{"compound": "orthorhombic W-Tc-Ir compound WTcIr2", "space_group": "Cmcm", "system": "193Ir Mössbauer spectrum", "method": "DFT (r2SCAN)", "Mössbauer quadrupole splitting of iridium [mm/s]": -1.28, "V_zz at the Ir nucleus [×10²¹ V/m²]": -7.83, "EFG asymmetry (Ir)": 0.60}
{"compound": "hexagonal titanium gold antimonide (Ti5AuSb3)", "space_group": "P63/mcm", "system": "197Au Mössbauer spectrum", "method": "DFT (r2SCAN)", "Mössbauer quadrupole splitting of gold [mm/s]": -0.66, "V_zz at the Au nucleus [×10²¹ V/m²]": -6.22, "EFG asymmetry (Au)": 0.00}